Calculated properties

Calculations on BiPdSb [P213, no. 198] with DFT-r2SCAN yield a net moment of 0.00 μB per atom.